Q: What does WC give for In<sub>3</sub>MgCo (#221) (remark: doubtful: it includes the strain energy of another functional's geometry)?
A: The energy of mixing from CoIn4 and CoMg4 in the Pm-3m structure is -41.20 meV/atom.